| compound | symmetry | method | photon-energy span of the optically clear window above the lowest-lying plasmon mode [eV] | photon-energy span of the hyperbolic band [eV] | C*_ab | lightness index L* | colour coordinate a* | b* |
|---|---|---|---|---|---|---|---|---|
| L12 YPd3 | Pm-3m | r2SCAN | 0.00 | 0.00 | 10 | 75 | 0.00 | -10 |
| Sr2CaPd3P3 | P-62m | r2SCAN | 0.00 | 0.58 | 3 | 72 | -1 | 3 |
| Cu2Te2Tl | #139 | r2SCAN+rVV10 | 0.00 | 0.15 | 12 | 66 | -3 | -11 |
| RbAu | I41/amd | r2SCAN | 0.07 | 0.43 | 42 | 75 | 2 | 42 |
| Br2F2Ta | #65 | r2SCAN | 2.17 | 1.64 | 16 | 39 | 15 | 2 |
| AgO | #131 | r2SCAN | 0.38 | 0.01 | 21 | 53 | -9 | -19 |
| Ag2VO4 | I-42m | r2SCAN+rVV10 | 0.21 | 0.05 | 13 | 49 | 1 | -13 |
| CsI3In | #221 | r2SCAN+rVV10 | 0.92 | 0.00 | 6 | 42 | -2 | -5 |